Within HSE06 with spin–orbit coupling, Ag2 Cd1 Se4 Si1 [I-42m] is found to have a undoped carriers of each sign (900 K) of 7.6e+15 per cm³.
Hg4BeSe5 [I-4] was studied in HSE06 with spin–orbit coupling, where its undoped carriers of each sign (300 K) equals 1.3e+14 per cm³, its undoped carriers of each sign (600 K) equals 6.2e+16 per cm³ and its undoped carriers of each sign (900 K) equals 6.6e+17 per cm³.
Within HSE06 with spin–orbit coupling, the barium calcium silicide BaCaSi [P4/nmm] is found to have a undoped carriers of each sign (300 K) of 2.4e+15 per cm³, a undoped carriers of each sign (600 K) of 6.3e+17 per cm³ and a undoped carriers of each sign (900 K) of 5.8e+18 per cm³.
Within r2SCAN with spin–orbit coupling, the rhodium fluoride RhF3 [R-3c] (remark: The undoped crystal's own electrons and holes change the coefficient by 10 μV/K or more up to 10¹⁸ per cm³ at 900 K, and the second set's often at heavier doping and lower temperature too. Those values hang on the gap, and on giving electrons and holes the same relaxation time. r2SCAN usually makes a gap too narrow. HSE06 gives these bands a gap of 3.12 eV) is found to have a undoped carriers of each sign (900 K) of 4.4e+17 per cm³.
Within HSE06 with spin–orbit coupling, the copper gallium tin selenide CuGaSnSe4 [I-4] is found to have a undoped carriers of each sign (900 K) of 1.1e+16 per cm³.
Within HSE06 with spin–orbit coupling, Ag2 Hg1 S2 Se2 Sn1 [C2] is found to have a undoped carriers of each sign (600 K) of 1.3e+16 per cm³ and a undoped carriers of each sign (900 K) of 3.1e+17 per cm³.
CaPb3 intermetallic [Pm-3m] was studied in r2SCAN with spin–orbit coupling (remark: The undoped crystal's own electrons and holes change the coefficient by 10 μV/K or more up to 10²⁰ per cm³ at 300 K, up to 10²¹ at 600 K and up to 10²¹ at 900 K, and the second set's often at heavier doping and lower temperature too. Those values, of which some even have their sign reversed, hang on the overlap, and on giving electrons and holes the same relaxation time. r2SCAN can close a real gap. HSE06 gives these bands no gap), where its undoped carriers of each sign (300 K) equals 1.1e+21 per cm³, its undoped carriers of each sign (600 K) equals 1.1e+21 per cm³ and its undoped carriers of each sign (900 K) equals 1.3e+21 per cm³.
Within HSE06 with spin–orbit coupling, Sr2ZnZrS5 [Cmc21] is found to have a undoped carriers of each sign (900 K) of 2.6e+15 per cm³.
Cd3O2S [Cc] was studied in HSE06 with spin–orbit coupling, where its undoped carriers of each sign (600 K) equals 4.8e+14 per cm³ and its undoped carriers of each sign (900 K) equals 4.2e+16 per cm³.
Within HSE06 with spin–orbit coupling, the zirconium sulfide ZrS3 [Cmcm] is found to have a undoped carriers of each sign (900 K) of 2.1e+15 per cm³.
TaO2 [I41/a] was studied in HSE06 with spin–orbit coupling, where its undoped carriers of each sign (600 K) equals 9.7e+15 per cm³ and its undoped carriers of each sign (900 K) equals 5.8e+17 per cm³.
Within r2SCAN with spin–orbit coupling, half-Heusler YPdBi (remark: The undoped crystal's own electrons and holes change the coefficient by 10 μV/K or more up to 10¹⁹ per cm³ at 300 K, up to 10²⁰ at 600 K and up to 10²⁰ at 900 K, and the second set's often at heavier doping and lower temperature too. Those values, of which some even have their sign reversed, hang on the gap, and on giving electrons and holes the same relaxation time. HSE06 gives these bands a gap of 0.12 eV) is found to have a undoped carriers of each sign (300 K) of 6.7e+18 per cm³, a undoped carriers of each sign (600 K) of 3e+19 per cm³ and a undoped carriers of each sign (900 K) of 6.5e+19 per cm³.